Computed values

| Compound | Space group | Theory | Result |
|---|---|---|---|
| GdCo₃Ni₂ | P6/mmm | r2SCAN | density 9.08 g/cc; energy relative to competing phases 44 meV per atom; cohesive energy (E_coh) 4.72 eV per atom; DOS(E_F) 0.96 per eV per atom |
| K₂Cu₂TiSe₄ | P4₂/mcm | r2SCAN | energy cost of selenium loss to the elemental solid 1.29 eV per Se atom; weight loss as selenium in the first decomposition step 17.7 % |